Simulation summary

| formula | symmetry | system | theory | remark | result |
|---|---|---|---|---|---|
| β-phase Si$_3$N$_4$(0001) covered by 6.0 OH and 6.0 NH per nm² | - | reaction O-H* + HfCl4 → O-HfCl3* + HCl at a full inhibitor layer of (dimethylamino)trimethylsilane (bound by SiMe3(NMe2) + H* → SiC3H9* + C2H7N; 2.0 per nm²), 1.50 nm² slab cell, gas phase at 10 Pa | transition-state theory on ωB97M-V//r2SCAN+rVV10 | not checked against measurements; from a constrained structure, not a true saddle; the slab has a lower form; with estimated vibrations | log10(r$_{net}$ / s⁻¹) per site at 150 °C, competing reactions neglected -10.2; log10(r$_{net}$ / s⁻¹) per site at 250 °C, competing reactions neglected -8.5; log10(r$_{net}$ / s⁻¹) per site at 350 °C, competing reactions neglected -7.3 |
| am-In$_2$O$_3$ | - | O atom (bonded to 3 In; to 4 In without the defect; 2.03 Å from the defect) at an O vacancy (charge +2; the missing O was bonded to 3 In; nearest metals In at 2.1 Å, In at 2.5 Å, In at 3.3 Å, In at 3.4 Å and In at 3.5 Å) | LAK on r2SCAN geometries | such values missed their lab check; a learned potential made the glass; includes a lasting rearrangement of the glass; the sign means little, as η is near 1 | C_Q(¹⁷O) 3.75 MHz |
| interstitially dissolved O in the subsurface region of NiSi(111) terminated by Ni and Si | - | axes b < a < c, the most weakly bound atom of an adsorbed layer of 10.4 O atoms/nm² (8 per cell), with the others left on the surface, most stable site up to 2.15 Å deep | RPBE on rescaled rev-vdW-DF2 geometries | the same calculation in rev-vdW-DF2 missed its lab check on pure metals; the layer reconstructs the surface, and other reconstructions may be lower; metastable, as a structure with another adatom moved lies lower | relative energy vs. surface O 0.64 eV |
| a free-standing (001) film of 6 cation layers cut from polar orthorhombic (Pca21) HfO2 | - | polar axis c, with 2 HCl taken up on each face per 26 Å² cell, faces named by its polarization as cut | r2SCAN on r2SCAN+rVV10 geometries | not checked against measurements | energy of the uncleaved crystal above the bulk monoclinic phase (space group P21/c) 61.7 meV per cation |
| *CHCOH → *CHCO + *H over Cu(111) | - | - | RPBE//rev-vdW-DF2 | a much lower path may exist | forward barrier E$_a$,fwd, referenced to the adsorbed reactant 1.24 eV; transition-state energy relative to the gas-phase reactant 0.10 eV |
| wurtzite-structure AlN containing 8.33 at.% calcium and 8.33 at.% hafnium relative to total cations | - | (0001) film, -2% biaxial strain, one Al$_{40}$Ca$_4$Hf$_4$N$_{48}$ SQS, single-domain | DFT-LDA | not checked against measurements | stiffness matrix element C11 346 GPa; stiffness matrix element C12 162 GPa; stiffness matrix element C13 128 GPa; stiffness matrix element C33 328 GPa; stiffness matrix element C44 85 GPa |
| isolated slab with 6 metal-atom layers built from bulk antipolar Pbca Hf$_{0.5}$Zr$_{0.5}$O$_2$ in the (010) orientation | - | indexing basis (a, b, c) = (10.0, 5.2, 5.1) Å, interleaved Hf and Zr planes, ε$_∥$ = +3% (biaxial), both faces bare | r2SCAN+rVV10 | not checked against measurements; it may have no barrier to the lower form; only metastable | surface energy per unit area (mean of both faces, relative to the equally strained crystal) 1.78 J/m^2; total energy minus that of the strain-free bulk P21/c structure 598.7 meV per cation; energy relative to the most stable structure found for this film 60 meV per cation; vacuum-level difference ΔE$_{vac}$ between the two sides (absolute value) 0.41 eV |
| wurtzite-structure GaN containing 33.3 at.% zinc and 16.7 at.% tantalum relative to total cations | - | unstressed, disorder represented by a single Ga$_{24}$Zn$_{16}$Ta$_8$N$_{48}$ quasirandom cell | GGA-PBEsol | the same calculation in r2SCAN+rVV10 missed its lab check | ε$_∞$,⊥ 6.98; ε$_∞$,∥ 7.38 |
| reaction Mo(OH)* + H* → Mo* + H2O* on Si-terminated hexagonal MoSi2(10-11) | - | - | harmonic transition-state theory on optB88-vdW//rev-vdW-DF2 | the same calculation in rev-vdW-DF2 missed its lab check on barriers; the saddle is only one stage's, and another may be higher; DFT didn't follow the whole path | log10 of the forward rate constant in s⁻¹ at 200 °C, per site at unit coverages -7.6; log10 of the forward rate constant in s⁻¹ at 300 °C, per site at unit coverages -4.1; log10 of the forward rate constant in s⁻¹ at 400 °C, per site at unit coverages -1.7; log10 of the backward rate constant in site⁻¹ s⁻¹ at 300 °C and unit coverages 10.3 |
| the gas-phase reaction SiH2Cl2 → SiH2Cl + Cl | - | - | r2SCAN-D4//PBE0-D3(BJ) | not checked against measurements | heat of reaction, ΔH, at 298 K 450.1 kJ mol⁻¹ |
| amorphous In-Ga-Zn-O (In:Ga:Zn = 1:3:6) | - | O vacancy holding one H (charge 0; with one electron trapped on metals) | LAK on r2SCAN geometries | not checked against measurements; a learned potential made the glass; such forms are almost never the stable ones; some sites may ionize in a larger cell | SD of the complete ESR hyperfine pattern from In, Ga and H (14-site average) 56.4 mT; square root of the second central moment of the full In, Ga and H EPR hyperfine pattern, minimum over 14 sites 2.8 mT; largest overall EPR linewidth (standard deviation) from In, Ga and H hyperfine interactions across 14 sites 109.9 mT; site-to-site scatter (1σ, 14 sites) in the standard deviation of the entire EPR pattern arising from In, Ga and H hyperfine interactions 39.6 mT |
| α-cristobalite SiO$_2$(101) surface with 4.9 single silanol groups per nm² | - | W atom (in C8H19N2OW; bonded to 2 N and O, and to O of the surface) of the adsorbed product of the step O-W(NtBu)2(NMe2)* + H2O → O-W(NtBu)2(OH)* + HNMe2 (earlier: W(NtBu)2(NMe2)2 binds at O-H and loses NMe2 as HNMe2), surface coverage 0.61 nm⁻² | r2SCAN ΔSCF on r2SCAN+rVV10 geometries | its lab check passed, but had no case like this; its calibration, in a metal, may not carry over; the product may have lower forms; less sure for a transition metal in a compound | W 4f7/2 core-level binding energy (CLBE, from the surface's pre-adsorption vacuum level, aligned to one measured peak) 39.36 eV |
| Pd$_6$Ca$_5$Ge$_6$ | Im$\bar{3}$m | r2SCAN-relaxed structure | LAK | - | G/A (ballistic) across (001) 0.352 ×10¹⁵ S/m²; G/A (ballistic) across (110) 0.360 ×10¹⁵ S/m²; G/A (ballistic) across (111) 0.329 ×10¹⁵ S/m² |
| gas-phase dissociative electron attachment e⁻ + Ga(OMe) → Ga + OCH3⁻ | - | - | r2SCAN-D4//ωB97X-D3(BJ) | not checked against measurements | thermodynamic threshold energy at 0 K 2.56 eV |
| interface-adjacent O vacancy for o-Hf$_{0.5}$Zr$_{0.5}$O$_2$(100) on a-SiO$_2$ | - | d = 3.0 Å from interface 2 into the orthorhombic Hf$_{0.5}$Zr$_{0.5}$O$_2$ layer, nearest neighbours 2 Hf, 1 Zr | r2SCAN meta-GGA | one site in one model; not converged with the cell's size; the same calculation in HSE06 missed its lab check | effective Hubbard correlation energy U of the defect at charge +1 0.43 eV |
| C-type Y$_2$O$_3$ | - | point defect Ar$_{i}$ | DD-RSH-CAM | the carriers may be the host's own; a lower state may be missing; the guest may have taken a host atom's site; the host's gap may be too wide; this method missed its lab check | (2+/0) thermodynamic transition level above the valence band edge 2.14 eV; (2+/0) thermodynamic transition level below the conduction band edge 4.94 eV |
| amorphous In-Ga-Zn-O (In:Ga:Zn = 3:1:2) | - | O atom (bonded to 4 In and 1 Zn; to 3 In and 1 Zn without the defect; 3.89 Å from the defect) at an O vacancy holding one H (charge +1; as H on metal; the missing O was bonded to 3 In and 1 Ga; nearest metals In at 2.0 Å, In at 2.2 Å, In at 2.3 Å, Ga at 2.8 Å and Zn at 3.2 Å) | r2SCAN meta-GGA | such values missed their lab check; a learned potential made the glass; the sign means little, as η is near 1 | C_Q(¹⁷O) -1.59 MHz; electric field gradient asymmetry parameter 0.96 |
| MnCl$_2$(10$\bar{1}$4) surface | - | reaction Mn* + 2 Cl* + Hhfac(g) → Mn vacancy + MnCl(hfac)(g) + HCl(g) at a top Mn atom (originally bonded to 5 Cl), surface unit cell of 1.58 nm² | HSE06-D3(BJ)//r2SCAN+rVV10 | r2SCAN+rVV10 missed its lab check on which materials etch | overall reaction energy per removed atom 2.86 eV |
| gaseous ZnEt(iPr) | - | name: ethyl(isopropyl)zinc | ωB97M-V//ωB97X-D3(BJ) | - | change in cation energy upon geometry optimization from the neutral structure -0.49 eV |
| pristine iridium (111) substrate | - | N atom (in C6H18N3Sn; bonded to 2 C and Sn) of reacted Sn(NMe2)4 (split into C6H18N3Sn (on Ir) and C2H6N (on Ir)), surface coverage 0.98 nm⁻² | r2SCAN ΔSCF on r2SCAN+rVV10 geometries | not checked against measurements; other products may be lower; the hole is probably overscreened in this small cell; a charge-transfer final state, so the main line may lie higher | Fermi-referenced nitrogen 1s binding energy plus the adsorbate-free surface's work function, minus the 1s binding energy of nitrogen bonded to 2 C and Sn in gaseous Sn(NMe2)4 0.22 eV; final-state (screening) part of the N 1s shift (relative to N bonded to 2 C and Sn in gaseous Sn(NMe2)4, after adding the adsorbate-free surface's work function) -1.81 eV |
| Si(111), with one H on each top Si atom | - | etch step (*Si)3Si• + FNO(g) → (*Si)3SiF + NO(g) (the dangling bond taking F from FNO), 1.15 nm² cell | HSE06-D3(BJ)//r2SCAN+rVV10 | not checked against measurements; other bonds change too | E(separated products) − E(separated reactants) -2.98 eV; reaction energy ΔE$_r$ (free reactants to adsorbed products, desorption excluded) -3.46 eV; energy required to desorb the volatile reaction product 0.48 eV |
| CF$_3$COOH on amorphous Al$_2$O$_3$ with 7.2 OH/nm² | - | not dissociated, surface concentration 0.90E14 cm-2 | r2SCAN+rVV10 | one small patch, and a learned potential made the glass; the surface is metastable, as it has a lower form; at best metastable, as a reacted form is lower in r2SCAN+rVV10 | shortest hydrogen bond (O-H···O), adsorbate H to acceptor 1.30 angstrom; largest O-H bond length change, adsorbed minus free molecule 0.155 angstrom; largest C-O bond length change, adsorbed minus free molecule -0.061 angstrom; largest C-F bond length change, adsorbed minus free molecule 0.015 angstrom |
| atomic H adsorbed on Co/Si-terminated CoSi(100) precovered with 8.5 Cl per nm² | - | 1.17 nm² cell | RPBE//rev-vdW-DF2 | the same calculation in rev-vdW-DF2 missed its lab check on clean surfaces; the surface itself rearranges | formation energy referenced to gas-phase H$_2$ 0.04 eV; change in adsorption energy relative to the clean surface (positive = weaker binding) 0.16 eV |
| amorphous In-Ga-Zn-O (In:Ga:Zn = 1:2:1) | - | O atom (bonded to 1 Ga and 2 Zn at 1.87 to 1.94 Å), sample 4, generated by quenching, no defect introduced | r2SCAN with semicore states | such values missed their lab check; a learned potential made the glass | C_Q(¹⁷O) 3.27 MHz |
| clean (110) surface of tungsten | - | reaction Mo(C6H6)2 → C12H11Mo* + H* (by C-H scission) at a full inhibitor layer of acetic acid (bound by AcOH → C2H3O2* + ½ H2; 7.4 per nm²), less one molecule per cell,, 1.48 nm² surface unit cell | rev-vdW-DF2//r2SCAN+rVV10 | not checked against measurements; a higher saddle may lie on the way; a lower path may exist; a spectator ligand has slipped on or left its metal; a structure isn't fully relaxed | E$_{TS}$ relative to the separated reactants 4.24 eV; shift of the transition-state energy by the inhibitor, inhibited less uninhibited surface, each at its best site 7.44 eV |
| one Zr atom on free-standing monolayer 1H-MoS2 with one Mo vacancy | - | - | r2SCAN+rVV10 | this method missed its lab check | binding energy at the most stable site, relative to the free atom (positive = bound) 13.92 eV; most favourable site energy per Zr atom relative to bulk Zr -7.96 eV; energy of the lowest-energy site referenced to the adatom on the pristine sheet -10.96 eV |
| amorphous In-Zn oxide (In:Zn = 1:2) | - | O atom (neighbours Zn at 2.04 Å (which has 4 O), In at 2.13 Å (4 O), In at 2.22 Å (6 O), In at 2.31 Å (6 O); 2.98 Å from the defect) at an O vacancy (charge +1; the missing O was bonded to 4 In; nearest metals In at 1.9 Å, In at 2.1 Å, In at 2.5 Å, Zn at 2.9 Å and In at 2.9 Å) | LAK on r2SCAN geometries | not checked against measurements; a learned potential made the glass; it may ionize in a larger cell; this form is never the stable one in HSE06 | contact hyperfine parameter for O-17 -65.3 MHz; smallest-magnitude ¹⁷O A-tensor principal component -52.3 MHz; ¹⁷O hyperfine principal value (intermediate in magnitude) -52.9 MHz; ¹⁷O hyperfine principal value (largest in magnitude) -90.7 MHz |
| O_i in amorphous InGaZnO$_4$ | - | at a site where it rests at charge 0 as a peroxide ion, with O bonded to Ga at 1.86 Å, Ga at 2.25 Å, and O bonded to Zn at 1.92 Å | r2SCAN meta-GGA | a learned potential made the glass; not checked against measurements, and a related check on crystals missed; the RPA puts such levels lower in energy; one site in one model; includes a lasting rearrangement of the glass | (0/2-) thermodynamic transition level below the conduction band edge 1.08 eV |
| zinc-blende Ge$_{0.5}$Si$_{0.5}$ | - | point defect Na$_{i}$ | r2SCAN meta-GGA | - | Q$_{Bader}$(Na), q = +1 0.78 e |
| amorphous In-Ga-Zn-O (In:Ga:Zn = 2:1:2) | - | O atom (neighbours Zn at 2.00 Å (which has 4 O), Zn at 2.02 Å (4 O), In at 2.18 Å (5 O), In at 2.25 Å (6 O); 2.7 Å from the defect) at an O vacancy (charge 0; the missing O was bonded to 2 Ga and 1 Zn; nearest metals Ga at 1.4 Å, Ga at 1.7 Å, Zn at 2.0 Å, Zn at 3.0 Å and In at 3.2 Å) | r2SCAN meta-GGA | such values missed their lab check; a learned potential made the glass | C_Q(¹⁷O) 2.62 MHz; electric field gradient asymmetry parameter 0.41 |
| the reaction CHCCC* → CHC* + C2* on Al-terminated Al3Ta(110) | - | - | harmonic transition-state theory on optB88-vdW//rev-vdW-DF2 | the same calculation in rev-vdW-DF2 missed its lab check on barriers | log₁₀ of the forward rate constant k$_f$ (s⁻¹) at 200 °C -4.4; log₁₀ of the forward rate constant k$_f$ (s⁻¹) at 300 °C -1.4; log₁₀ of the forward rate constant k$_f$ (s⁻¹) at 400 °C 0.8; log10 of the backward rate constant in site⁻¹ s⁻¹ at 300 °C and unit coverages 2.6 |
| amorphous Ga-Zn oxide (Ga:Zn = 1:5) | - | O atom (bonded to 4 Zn; 3.31 Å from the defect) at an O vacancy holding two H (charge +2; as one H on metal and a hydroxyl; the missing O was bonded to 4 Zn; nearest metals Zn at 2.1 Å, Zn at 2.2 Å, Zn at 2.3 Å, Zn at 2.8 Å and Zn at 3.7 Å) | LAK on r2SCAN geometries | such values missed their lab check; a learned potential made the glass | C_Q(¹⁷O) 1.96 MHz |